{"formula": "La₃Pt₂Si₃", "sg": "Cmcm", "xc": "r2SCAN meta-GGA", "mean Bader effective charge QB of La [e]": 1.57, "mean Bader effective charge QB of Pt [e]": -1.58, "mean Bader effective charge QB of Si [e]": -0.52}
{"formula": "C10H14CoN2O10P2", "sg": "P21/c", "xc": "r²SCAN+rVV10", "mean Bader effective charge QB of N [e]": -0.74, "mean Bader effective charge QB of H [e]": 0.35, "mean Bader effective charge QB of Co [e]": 1.44, "mean Bader effective charge QB of C [e]": 0.06, "mean Bader effective charge QB of P [e]": 3.73, "mean Bader effective charge QB of O [e]": -1.30}
{"formula": "K₂AgU₂Se₆", "sg": "C2/m", "xc": "r²SCAN+rVV10", "NV (300 K) [per cm³]": 6.6e+19, "E(VB) − E(VB−1) in the spin channel of the valence-band maximum [eV]": 0.57, "separation of the valence-band edges of the two spin channels [eV]": 0.70}
{"formula": "Mg₂MnIrO₆", "sg": "R3", "xc": "r²SCAN+U", "resistivity–mean free path product along the worst axis [×10⁻¹⁶ Ω m²]": 63.1, "current spin polarisation P [%]": 100}
{"formula": "Ba₂NpSe₄", "sg": "Pbam", "xc": "r²SCAN+rVV10", "net magnetic moment μ [μB/atom]": 0.43}
{"formula": "CsKMoO₄", "sg": "P2₁/m", "xc": "r²SCAN shifted to the HSE06 gap", "long-wavelength refractive index": 1.69, "high-frequency dielectric constant": 2.85, "n(589 nm)": 1.72, "long-wavelength birefringence": 0.026, "birefringence value (Δn) at λ = 589 nm": 0.028, "νd": 37}
{"formula": "TmNi3Ga2", "sg": "P6/mmm", "xc": "r2SCAN meta-GGA", "thulium 5d occupation number per atom": 2.1, "mean energy of the filled thulium 5d states measured from the Fermi level [eV]": -3.15, "nickel 3d occupation number per atom": 8.9, "mean energy of the filled nickel 3d states measured from the Fermi level [eV]": -2.23, "gallium 4s occupation number per atom": 1.1, "mean energy of the filled gallium 4s states measured from the Fermi level [eV]": -7.45}
{"formula": "KSeH", "sg": "R3m", "xc": "r²SCAN+SOC", "spin splitting ΔEVB [meV]": 0.00, "conduction-band spin splitting [meV]": 0.00, "spin-splitting coefficient α for conduction electrons [eV Å]": 0.13}
{"formula": "LaAg₃Al", "sg": "I4mm", "xc": "r2SCAN meta-GGA", "volume-normalised absorption cross-section of a small spherical particle in water over 400–700 nm [μm²/μm³]": 33, "volume-normalised absorption cross-section of a small spherical particle in water over 700–1350 nm [μm²/μm³]": 4.5}
{"formula": "Mg₄PtAu", "sg": "R3̄m", "xc": "r2SCAN meta-GGA", "mean Bader effective charge QB of Mg [e]": 1.50, "mean Bader effective charge QB of Pt [e]": -3.27, "mean Bader effective charge QB of Au [e]": -2.75}
{"formula": "CsHg(NO₃)Cl₂", "sg": "P6₃/mmc", "xc": "r2SCAN meta-GGA", "chlorine 3p occupation number per atom": 5.6, "normalized first moment of the occupied Cl 3p projected density of states about the VBM [eV]": -1.89, "oxygen 2p occupation number per atom": 4.5, "normalized first moment of the occupied O 2p projected density of states about the VBM [eV]": -2.89}
{"formula": "Ca2La3NpN6", "sg": "P-1", "xc": "r2SCAN meta-GGA", "neptunium 5f occupation number per atom": 3.8, "mean energy of the filled neptunium 5f states measured from the Fermi level [eV]": -1.38, "nitrogen 2p occupation number per atom": 4.1, "mean energy of the filled nitrogen 2p states measured from the Fermi level [eV]": -2.32}